Computed values

## Mg2CuAsS [P3m1]
r2SCAN results
E_f: -0.88 eV atom⁻¹

## InI₂Br [#139]
r²SCAN+rVV10 results
E_f: -0.59 eV atom⁻¹

## ordered Mg₀.₅Cd₀.₅CO₃ [#2]
r2SCAN results
E_f: -1.85 eV atom⁻¹

## Ge2BrCl3 [P21]
optB88-vdW results
E_f: -0.88 eV atom⁻¹